## In₄GaN₅ in P2₁, no. 4
derived from HSE06 and from an estimate of the branch point (r2SCAN) results
shifted height of the branch point above the conduction-band bottom: 0.71 eV